Calculated properties

half-Heusler ScNiSb (F-43m) / PBEsol+U / shear modulus (VRH average): 70.16 GPa / isotropic Young's modulus in the Voigt–Reuss–Hill (VRH) scheme: 175.0 GPa / C11: 218.0 GPa / C12: 63.95 GPa / C44: 65.92 GPa / Voigt-Reuss-Hill Poisson ratio ν_VRH: 0.247
NaMgF3 (Cmcm), started as Cmcm / PET-MAD-S 1.6 (machine-learned potential) / shear modulus (VRH average): 38.42 GPa / isotropic Young's modulus in the Voigt–Reuss–Hill (VRH) scheme: 97.97 GPa / energy per atom referenced to the Pnma structure: 27.32 meV/atom / Voigt-Reuss-Hill Poisson ratio ν_VRH: 0.275 / v_L (polycrystal): 6.230 km/s / transverse wave speed c_T in a polycrystalline solid: 3.471 km/s; vs observed: NaMgF3 (orthorhombic perovskite): shear modulus = 46.7 GPa (298 K, isotropic average)